Calculated properties

BaAl$_{4}$O$_{7}$ (P$\bar{3}$1c) / r2SCAN+rVV10 / volume: 11.5 Å³ per atom